Task: estimate the PBE result for K2Ag4Se3 (C2/m).
Answer: enthalpy of formation -0.5 eV per atom